α-cristobalite SiO2(101) with 4.9 single silanols per nm², O atom (in C2H7HfO3Zn; bonded to H, Hf and Zn) of the adsorbed product of the step Hf-O-H* + ZnEt2 → Hf-O-ZnEt* + C2H6 (earlier: HfCl4 binds at O-H and loses Cl as HCl, then H2O replaces the grafted group's Cl with OH, releasing HCl (three times)), coverage 0.61 per nm²; r²SCAN ΔSCF on r²SCAN+rVV10 geometries (remark: not checked against measurements; the product may have lower forms); core-level O 1s binding-energy shift (relative to O bonded to 2 H in gaseous H2O): -2.00 eV; initial-state part of the O 1s shift (relative to O bonded to 2 H in gaseous H2O): 0.57 eV; final-state (screening) part of the O 1s shift (relative to O bonded to 2 H in gaseous H2O): -2.57 eV
Ni substituting for one Ru atom 0.8 Å beneath the stepped Ru(10-15) surface; RPBE on rescaled rev-vdW-DF2 geometries (remark: the same calculation in rev-vdW-DF2 missed its lab check on pure metals); substitution energy (Ni taken from ferromagnetic solid Ni, Ru returned to solid Ru): 0.02 eV; segregation energy (from the like site 3.9 Å deep, negative if this site is favored): -0.31 eV
indium gallium zinc oxide (space group R3m), As_In center, ordered model, q = +2, n_def = 1×10²⁰ cm⁻³, without phonon-carrier scattering; HSE06 (partly with r²SCAN force constants) + T-matrix and Boltzmann transport (remark: the same calculation in r2SCAN missed its lab check on dopants that give free carriers; the defect's scattering is probably a little low; the real, disordered material conducts heat much less well); mean phonon-defect scattering rate (0.5 THz): 0.019 ns⁻¹; mean phonon-defect scattering rate (1 THz): 0.27 ns⁻¹; mean phonon-defect scattering rate (1.5 THz): 1.4 ns⁻¹; mean phonon-defect scattering rate (2 THz): 4.7 ns⁻¹; mean phonon-defect scattering rate (3 THz): 64 ns⁻¹; mean phonon-defect scattering rate (4 THz): 87 ns⁻¹
W/W2N(001) (single adatom, clean surface, tetragonal β-Mo2N structure type); RPBE (remark: the same calculation in r2SCAN+rVV10 missed its lab check on barriers; the adatom is metastable, as it's lower once it enters or rearranges the surface; it may sink or react before it hops; the surface is metastable, as it has a lower form); hopping diffusion barrier in the easiest direction: 1.312 eV
tetragonal (P42/nmc) ZrO2 with Sc on 6.25% of the cation sites and Mo on 3.12% of the cation sites, stress-free, one quasi-random Zr29Sc2MoO64 cell; r²SCAN+rVV10; volume per cation site: 33.50 Å³
HBr on bare tetragonal rutile TiO2(110), coverage 0.87 per nm², reacted: split into Br (on Ti) and H (on O), 1 Br-H bond opened; r²SCAN+rVV10 (remark: not checked against measurements; depends on the slab's thickness); reactive adsorption energy from the gas (negative if exothermic): -1.60 eV
Sr2Rh5B4 (space group Fmmm), r2SCAN-relaxed structure, a < b < c; r²SCAN+SOC; mean Fermi velocity: 4.22 ×10⁵ m/s
gas-phase reaction CH3CH(CH3)CH(CH3)CH3 → CH3CH(CH3)CHCH3 + CH3; a collision-limit estimate on ωB97M(2)//PBE0-D3(BJ) with Lindemann falloff (remark: not checked against measurements); log10 of an upper bound on the rate constant in s⁻¹ (300 °C, in 100 Pa of N2): -13.6